DFT results

Zr2Sn3S5Se5 (P3m1), neutral Se monovacancy (V(Se)) (site 1 of 5), 45-atom host supercell, chemical potentials taken from the elemental phases; r²SCAN+D3(BJ); formation energy 1.60 eV
In5GaSe3S3 (P1), neutral Se-on-S antisite (Se(S)) (site 3 of 3), 36-atom host supercell, chemical potentials taken from the elemental phases; r²SCAN+D3(BJ); formation energy 0.14 eV
Al8P6AsSb (Amm2), neutral interstitial Sb (Sb(i)), 32-atom host supercell, chemical potentials taken from the elemental phases; r²SCAN+SOC (remark: doubtful: it includes the strain energy of another functional's geometry); formation energy 4.35 eV
NiCu2 (P-3m1), neutral Cu-on-Ni antisite (Cu(Ni)), 27-atom cell, Cu-rich growth conditions; DFT-r2SCAN; formation energy -0.02 eV
Ge15C (P1), neutral Ge monovacancy (V(Ge)) (site 11 of 15), 32-atom cell, C-rich growth conditions; DFT (LDA) (remark: doubtful: it includes the strain energy of another functional's geometry); formation energy 2.57 eV
Rb4K2Fe2O5 (Cm), neutral O monovacancy (V(O)) (site 3 of 3), 26-atom host supercell, chemical potentials taken from the elemental phases; SOGGA (remark: doubtful: it includes the strain energy of another functional's geometry); formation energy 4.68 eV
Mg9In2Sn (P4/mmm), neutral In monovacancy (V(In)), 24-atom host supercell, chemical potentials taken from the elemental phases; DFT-r2SCAN; formation energy 1.59 eV
Ta2W2MoS10, neutral Ta monovacancy (V(Ta)) (site 1 of 2) in a sheet, 30-atom host supercell, chemical potentials taken from the elemental phases; r²SCAN+rVV10 (remark: doubtful: it includes the strain energy of another functional's geometry); formation energy 6.57 eV
ordered Hg0.125Zn0.875S (P3m1), neutral Hg-on-Zn antisite (Hg(Zn)) (site 4 of 7), 48-atom host supercell, chemical potentials taken from the elemental phases; mBEEF (remark: doubtful: it includes the strain energy of another functional's geometry); formation energy 1.69 eV
Y3PdZn3Ge2 (P31m), neutral Y monovacancy (V(Y)), 54-atom host supercell, chemical potentials taken from the elemental phases; DFT-PBEsol; formation energy 3.75 eV
VW5Mo6 (Immm), neutral Mo monovacancy (v(Mo)) (next to 1 V and 7 W), 24-atom host supercell, chemical potentials taken from the elemental phases; DFT-PBEsol; formation energy 3.69 eV
ordered In0.75Al0.25As (P3m1), neutral As-on-Al antisite (As(Al)), 32-atom host supercell, chemical potentials taken from the elemental phases; DFT-HSE06 (remark: doubtful: it includes the strain energy of another functional's geometry); formation energy 2.22 eV
SrPd6In6 (C2/m), neutral interstitial Pd (Pd(i)), 26-atom host supercell, chemical potentials taken from the elemental phases; DFT-HSE06 (remark: doubtful: it includes the strain energy of another functional's geometry); formation energy 0.34 eV
Ta3MoSi2 (Fmm2), neutral Si-on-Mo antisite (Si(Mo)), 36-atom host supercell, chemical potentials taken from the elemental phases; DFT-PBEsol; formation energy 1.45 eV
Ti2WMoS8 (Pmm2), neutral Mo-on-Ti antisite (Mo(Ti)) (site 1 of 2), 24-atom host supercell, chemical potentials taken from the elemental phases; r²SCAN-L (remark: doubtful: it includes the strain energy of another functional's geometry); formation energy 0.75 eV
In7GaSe6S2 (Pm), neutral interstitial O atom (O(i)), 32-atom host supercell, chemical potentials taken from the elemental phases; rVV10; formation energy -2.20 eV